ordered YSe0.5S0.5 in R-3m / DFT-PBE / shear modulus 38 GPa / Young's modulus 98 GPa
Pd6Sn2Si in P-62m / DFT-r2SCAN / shear modulus 47.4 GPa / Young's modulus 129 GPa
tetragonal YC2 in I4/mmm / DFT-r2SCAN / shear modulus 47 GPa / Young's modulus 124 GPa
Cd1 Cs1 P1 in P213 / r²SCAN+rVV10 / shear modulus 14 GPa / Young's modulus 36 GPa
Ag1 Cu1 Te2 Tl2 in Pmc21 / r²SCAN+rVV10 / shear modulus 17 GPa / Young's modulus 44 GPa
Lu2 Pb1 Pd2 in P4/mbm / DFT-r2SCAN / shear modulus 31 GPa / Young's modulus 84 GPa
Li3 Lu1 P2 in P-3m1 / DFT-r2SCAN / shear modulus 58 GPa / Young's modulus 135 GPa
rhombohedral YOF in R-3m / DFT-PBE / shear modulus 61 GPa / Young's modulus 159 GPa